Simulation summary

According to r²SCAN, the (0001) facet of Ge2Te3 in P-31m has a work function of 5.08 eV. At the r²SCAN level, the (11-20) facet of CaCu5-type ThNi5 shows a work function of 3.97 eV. According to r2SCAN+rVV10, the (10-12) surface of Sc2Al in P63/mmc has a work function of 3.73 eV. According to r2SCAN+rVV10, the (101) surface of NbSi in Cmcm has a work function of 4.43 eV. At the r²SCAN level, the (1 1 1) facet of MoRh6Sn in P4/mmm shows a work function of 4.46 eV. According to r²SCAN, the (1 0 1) facet of europium orthosilicate in Pnma has a work function of 2.73 eV. According to r²SCAN, the (0 1 0) facet of Er2Os in Pnma has a work function of 3.02 eV. According to r²SCAN, the (1 0 0) facet of Y3CoRh in P21/m has a work function of 3.17 eV. According to r2SCAN+rVV10, the (0 0 1) facet of La5SbTe4 in I4/mmm has a work function of 2.75 eV. According to r2SCAN+rVV10, the (1 0 2) facet of TaCu in P4/nmm has a work function of 4.69 eV. According to r²SCAN, the (111) surface of ScAu2In in Fm-3m has a work function of 4.48 eV. According to r²SCAN, the (0 1 0) facet of Sc2HfN3 in Immm has a work function of 1.97 eV. According to r²SCAN, the (001) surface of CaAg2Bi2 in P4/nmm has a work function of 4.50 eV. At the r2SCAN+rVV10 level, the (0 0 1) facet of gallium in Cmce shows a work function of 4.19 eV. As measured, Ga (A11, Cmce) has a work function of 4.16 eV (photoelectric). According to r²SCAN, the (1 0 -2) facet of Sr2InGe in P21/m has a work function of 2.76 eV. At the r²SCAN level, the (0001) facet of NaCu4Sb2 in R-3m shows a work function of 2.00 eV. At the PBEsol level, the (0 1 0) facet of Tb2Ir2Hg in C2/c shows a work function of 3.70 eV. According to RPBE, the (11-2) surface of In3Sn in C2/m has a work function of 3.72 eV. According to r²SCAN, the (1 1 0) facet of CsCl-type IrGa has a work function of 5.05 eV. According to r2SCAN+rVV10, the (10-1) surface of Y6GaS5 in C2/m has a work function of 2.75 eV. At the r²SCAN level, the (112) surface of BaCu2Sb2 in P4/nmm shows a work function of 3.79 eV. According to r²SCAN, the (1 0 0) facet of Ru4Al3B2 in P4/mmm has a work function of 4.58 eV. According to r2SCAN+D4, the (1 0 -2) facet of titanium tritelluride in P21/m has a work function of 4.56 eV. According to r²SCAN, the (1 0 1) facet of NbBe4 in I4/mmm has a work function of 4.78 eV.